First-principles data

triclinic Ti$_{15}$HfCu$_{8}$O$_{40}$ (P1, #1) was studied in DFT (r2SCAN), where its crystallographic density D$_{x}$ equals 4.99 g/cm³, its energy above the convex hull of competing phases equals 69 meV/atom and its cohesive energy of the solid equals 6.10 eV atom⁻¹.

monoclinic SnZnCu$_{2}$TeSe$_{3}$ (Cm, #8) was studied in r2SCAN+rVV10, where its theoretical bandgap equals 0.0 eV.

Within r2SCAN+rVV10, orthorhombic AgInS$_{2}$ (silver indium disulfide) (Pna2$_{1}$, #33) is found to have a total magnetic moment per atom of 0.0 μB per atom.

Within r2SCAN+rVV10, BaAs2O6 (C2/c) is found to have a shear modulus of elasticity of 39 GPa and a modulus of elasticity of 99 GPa.

cubic Zr$_{7}$N$_{8}$ (Fm-3m, #225) was studied in DFT (r2SCAN), where its shear modulus of elasticity equals 163 GPa and its modulus of elasticity equals 398 GPa.

Within DFT-PBEsol, the (112) face of tetragonal Zr$_{2}$Si (dizirconium silicide) (I4/mcm, #140) is found to have an E$_{vac}$ − E$_{F}$ of 3.4 eV.

The (110) surface of K2ZnGeTe4 (I-42m) was studied in r2SCAN+rVV10, where its IP equals 3.2 eV.

Within RPBE, the (011) surface of CsZnTl4 (Immm) is found to have a surface formation energy of 0.1 J m⁻².